When the second transition state in the aqueous cleavage of the Si-O bond of Si(NHSiH3)(OSiH3)(OH)-OSiH3 (a cluster model of silicon oxynitride) by OH⁻ (3 further explicit waters, etchant at 1 mol/L, associative path; at this point: Si-O breaks) is calculated with ωB97M-V/SMD//B3LYP-D4, the Wiberg bond index of the Si–O bond to the leaving group is 0.21, the net atomic charge of the silicon centre from intrinsic atomic orbitals is 1.83 e and the IAO charge on the leaving O is -1.03 e.

When TS1 for Si-O hydrolysis of Si(OH)2F-OSi(OH)3 (SiO2 cluster model) in water (3 further explicit waters, in pure water, associative path; at this point: Si-O forms) is calculated with ωB97M-V/SMD//B3LYP-D4, the Wiberg bond index of the Si–O bond to the leaving group is 0.71, the net atomic charge of the silicon centre from intrinsic atomic orbitals is 1.96 e, the IAO charge on the leaving O is -1.02 e and the Wiberg bond index (WBI) for the incipient Si–O bond is 0.22.

We ran ωB97M-V/SMD//B3LYP-D4 on the third intermediate in the aqueous cleavage of the Si-O bond of SiF3-OB(OH)3⁻ (a cluster model of borosilicate glass) by F⁻ (3 further explicit waters, etchant at 1 mol/L, associative path; at this point: adduct) (remark: continuum solvation is poor at so high a charge) and found that its Wiberg bond index of the Si–O bond to the leaving group is 0.41, its net atomic charge of the silicon centre from intrinsic atomic orbitals is 1.96 e and its IAO charge on the leaving O is -0.74 e.

We ran ωB97M-V/SMD//B3LYP-D4 on the first intermediate in the aqueous cleavage of the Si-O bond of Si(OSiH3)(OH)2-OSiH3 (a cluster model of SiO2) by water (3 further explicit waters, in pure water, associative path; at this point: adduct) and found that its Wiberg bond index of the Si–O bond to the leaving group is 0.59, its net atomic charge of the silicon centre from intrinsic atomic orbitals is 1.88 e and its IAO charge on the leaving O is -1.03 e.

We ran ωB97M-V/SMD//B3LYP-D4 on the fourth transition state in the aqueous cleavage of the Si-O bond of Si(OSiH3)F2-OSiH3 (a cluster model of SiO2) by water (helped by acetic acid) (3 further explicit waters, etchant at 1 mol/L, associative path; at this point: Si-O breaks) and found that its Wiberg bond index of the Si–O bond to the leaving group is 0.20, its net atomic charge of the silicon centre from intrinsic atomic orbitals is 2.01 e and its IAO charge on the leaving O is -0.88 e.

We ran ωB97M-V/SMD//B3LYP-D4 on the intermediate in the aqueous cleavage of the Si-O bond of Si(OH)-O at a corner of the cube Si8O12, whose other corners bear H (a cluster model of SiO2) by H3PO4 (3 further explicit waters, etchant at 1 mol/L, associative path; at this point: adduct) and found that its Wiberg bond index of the Si–O bond to the leaving group is 0.58, its net atomic charge of the silicon centre from intrinsic atomic orbitals is 1.89 e and its IAO charge on the leaving O is -1.02 e.

We ran ωB97M-V/SMD//B3LYP-D4 on the first intermediate in the aqueous cleavage of the Si-O bond of SiF3-OSi(OH)2F (a cluster model of SiO2) by water (helped by H3PO4) (3 further explicit waters, etchant at 1 mol/L, associative path; at this point: adduct) and found that its Wiberg bond index of the Si–O bond to the leaving group is 0.68, its net atomic charge of the silicon centre from intrinsic atomic orbitals is 2.05 e and its IAO charge on the leaving O is -1.03 e.

We ran ωB97M-V/SMD//B3LYP-D4 on the third transition state in the aqueous cleavage of the Si-O bond of Si(OSi(OH)3)F2-OSi(OH)3 (a cluster model of SiO2) by F⁻ (3 further explicit waters, etchant at 1 mol/L, associative path; at this point: 2 H transfers) and found that its Wiberg bond index of the Si–O bond to the leaving group is 0.49, its net atomic charge of the silicon centre from intrinsic atomic orbitals is 1.91 e and its IAO charge on the leaving O is -1.01 e.

We ran ωB97M-V/SMD//B3LYP-D4 on the second transition state in the aqueous cleavage of the Si-O bond of Si(OSi(OH)3)(OH)2-OSi(OH)3 (a cluster model of SiO2) by HF (3 further explicit waters, etchant at 1 mol/L, associative path; at this point: H transfer) and found that its Wiberg bond index of the Si–O bond to the leaving group is 0.41, its net atomic charge of the silicon centre from intrinsic atomic orbitals is 1.93 e and its IAO charge on the leaving O is -0.94 e.

We ran ωB97M-V/SMD//B3LYP-D4 on the second transition state in the aqueous cleavage of the Si-O bond of Si(OSiH3)F2-OSiH3 (a cluster model of SiO2) by HF with acetic acid (3 further explicit waters, etchant at 1 mol/L, its parts already together, associative path; at this point: Si-O breaks and H transfer) and found that its Wiberg bond index of the Si–O bond to the leaving group is 0.22, its net atomic charge of the silicon centre from intrinsic atomic orbitals is 2.06 e and its IAO charge on the leaving O is -0.88 e.

When the third transition state in the aqueous cleavage of the Si-O bond of Si(OSiH3)(OH)2-OSiH3 (a cluster model of SiO2) by two HF (3 further explicit waters, etchant at 1 mol/L, its parts already together, associative path; at this point: Si-O breaks) is calculated with ωB97M-V/SMD//B3LYP-D4, the Wiberg bond index of the Si–O bond to the leaving group is 0.22, the net atomic charge of the silicon centre from intrinsic atomic orbitals is 1.95 e and the IAO charge on the leaving O is -0.88 e.

When the first transition state in the aqueous cleavage of the Si-O bond of Si(OH)2F-OSiH3 (a cluster model of SiO2) by OH⁻ with N(CH3)4⁺ (3 further explicit waters, etchant at 1 mol/L, its parts already together, associative path; at this point: Si-O forms and 2 H transfers) is calculated with ωB97M-V/SMD//B3LYP-D4, the Wiberg bond index of the Si–O bond to the leaving group is 0.68, the net atomic charge of the silicon centre from intrinsic atomic orbitals is 1.91 e, the IAO charge on the leaving O is -1.02 e and the Wiberg bond index (WBI) for the incipient Si–O bond is 0.29.

When the first intermediate in the aqueous cleavage of the Si-O bond of Si(OH)3-OSiH3 (a cluster model of SiO2) by HF with HCl (3 further explicit waters, etchant at 1 mol/L, its parts already together, associative path; at this point: adduct) is calculated with ωB97M-V/SMD//B3LYP-D4, the Wiberg bond index of the Si–O bond to the leaving group is 0.68, the net atomic charge of the silicon centre from intrinsic atomic orbitals is 1.93 e, the IAO charge on the leaving O is -1.02 e and the Si–F Wiberg index for the newly created bond is 0.48.

When the second intermediate in the aqueous cleavage of the Si-O bond of Si(NHSiH3)(OSiH3)(OH)-OSiH3 (a cluster model of silicon oxynitride) by water (3 further explicit waters, in pure water, associative path; at this point: adduct) is calculated with ωB97M-V/SMD//B3LYP-D4, the Wiberg bond index of the Si–O bond to the leaving group is 0.51, the net atomic charge of the silicon centre from intrinsic atomic orbitals is 1.81 e and the IAO charge on the leaving O is -1.01 e.

We ran ωB97M-V/SMD//B3LYP-D4 on the first intermediate in the aqueous cleavage of the Si-O bond of Si(OSiH3)(OH)2-OSiH3 (a cluster model of SiO2) by HF with HCl (3 further explicit waters, etchant at 1 mol/L, its parts already together, associative path; at this point: adduct) and found that its Wiberg bond index of the Si–O bond to the leaving group is 0.70, its net atomic charge of the silicon centre from intrinsic atomic orbitals is 1.92 e, its IAO charge on the leaving O is -1.02 e and its Si–F Wiberg index for the newly created bond is 0.50.

When the second intermediate in the aqueous cleavage of the Si-O bond of Si(OH)2F-OSi(OH)3 (a cluster model of SiO2) by HF with H3PO4 (3 further explicit waters, etchant at 1 mol/L, its parts already together, associative path; at this point: adduct) is calculated with ωB97M-V/SMD//B3LYP-D4, the Wiberg bond index of the Si–O bond to the leaving group is 0.42, the net atomic charge of the silicon centre from intrinsic atomic orbitals is 1.99 e and the IAO charge on the leaving O is -0.89 e.

We ran ωB97M-V/SMD//B3LYP-D4 on the first intermediate in the aqueous cleavage of the Si-O bond of Si(NH2)2(OH)-OSiH3 (a cluster model of silicon oxynitride) by water (helped by H3PO4) (3 further explicit waters, etchant at 1 mol/L, associative path; at this point: adduct) and found that its Wiberg bond index of the Si–O bond to the leaving group is 0.67, its net atomic charge of the silicon centre from intrinsic atomic orbitals is 1.80 e and its IAO charge on the leaving O is -1.02 e.

We ran ωB97M-V/SMD//B3LYP-D4 on the second transition state in the aqueous cleavage of the Si-O bond of Si(OH)3-OGa(OH)2(H2O) (a cluster model of a silicate of Ga) by OH⁻ (3 further explicit waters, etchant at 1 mol/L, associative path; at this point: Si-O breaks) and found that its Wiberg bond index of the Si–O bond to the leaving group is 0.23, its net atomic charge of the silicon centre from intrinsic atomic orbitals is 1.89 e and its IAO charge on the leaving O is -0.87 e.

When the Si(OH)3–OTi(OH)3 molecule in water (reactant state, dash marks the bond to be attacked) is calculated with ωB97M-V/SMD//B3LYP-D4, the Wiberg bond index of the Si–O bond to the leaving group is 0.74, the net atomic charge of the silicon centre from intrinsic atomic orbitals is 1.95 e, the IAO charge on the leaving O is -0.91 e, the highest occupied orbital eigenvalue εH is -11.263 eV and the lowest unoccupied molecular orbital (LUMO) energy (state may be diffuse) is 0.496 eV.

When the TS2 structure on the Si–O cleavage pathway of SiF3-OSi(OH)3 (a molecular model of SiO2) reacting with HCl in water (3 further explicit waters, etchant at 1 mol/L, its parts already together, associative path; at this point: H transfer) is calculated with ωB97M-V/SMD//B3LYP-D4, the Wiberg bond index of the Si–O bond to the leaving group is 0.45, the net atomic charge of the silicon centre from intrinsic atomic orbitals is 1.83 e and the IAO charge on the leaving O is -0.91 e.

When the first transition state in the aqueous cleavage of the Si-O bond of Si(CH2SiH3)(OH)2-OSiH3 (a cluster model of a low-k film or a silane's monolayer) by F⁻ (3 further explicit waters, etchant at 1 mol/L, associative path; at this point: Si-F forms) is calculated with ωB97M-V/SMD//B3LYP-D4, the Wiberg bond index of the Si–O bond to the leaving group is 0.60, the net atomic charge of the silicon centre from intrinsic atomic orbitals is 1.80 e, the IAO charge on the leaving O is -1.04 e and the Wiberg bond index (WBI) for the incipient Si–F bond is 0.23.

We ran ωB97M-V/SMD//B3LYP-D4 on the third transition state in the aqueous cleavage of the Si-O bond of SiF3-OSi(CH3)3 (a cluster model of a silylated oxide or low-k film) by acid hydrolysis with H3O⁺ (3 further explicit waters, etchant at 1 mol/L, associative path; at this point: H transfer) and found that its Wiberg bond index of the Si–O bond to the leaving group is 0.61, its net atomic charge of the silicon centre from intrinsic atomic orbitals is 2.02 e and its IAO charge on the leaving O is -0.90 e.

We ran ωB97M-V/SMD//B3LYP-D4 on the first transition state in the aqueous cleavage of the Si-O bond of Si(NH2)(OH)2-OSiH3 (a cluster model of silicon oxynitride) by HF2⁻ (3 further explicit waters, etchant at 1 mol/L, associative path; at this point: Si-F forms) and found that its Wiberg bond index of the Si–O bond to the leaving group is 0.69, its net atomic charge of the silicon centre from intrinsic atomic orbitals is 1.91 e, its IAO charge on the leaving O is -1.02 e and its Wiberg bond index (WBI) for the incipient Si–F bond is 0.18.

We ran ωB97M-V/SMD//B3LYP-D4 on the intermediate in the aqueous cleavage of the Si-O bond of Si(OH)2(O⁻)-OSiH3 (a cluster model of SiO2 in an alkali) by HF (3 further explicit waters, etchant at 1 mol/L, associative path; at this point: adduct) and found that its Wiberg bond index of the Si–O bond to the leaving group is 0.54, its net atomic charge of the silicon centre from intrinsic atomic orbitals is 1.90 e, its IAO charge on the leaving O is -1.02 e and its Si–F Wiberg index for the newly created bond is 0.46.